Calculated properties

When Pd<sub>7</sub>Ga<sub>3</sub> [#12] is calculated with r²SCAN, the elastic modulus c<sub>46</sub> is -4.9 GPa.